First-principles data

B1WC run on ordered ZnS0.25Se0.75 (space group Cm, No. 8) finished: computed energy gap = 2.4 eV
hybrid DFT (HSE06) run on LaZn3 (space group Pmmn, No. 59) finished: computed energy gap = 0.0 eV
DFT-LDA run on LaMnPb (space group P4/nmm, No. 129) (remark: not the ground state) finished: computed energy gap = 0.0 eV
hybrid DFT (HSE06) run on PbHg2ZnTe4 (space group P3m1, No. 156) finished: computed energy gap = 0.8 eV